Computed values

[MS0] Ca3GaN3 [P4/mmm, no. 123]: volume per atom = 16.4 Å3/atom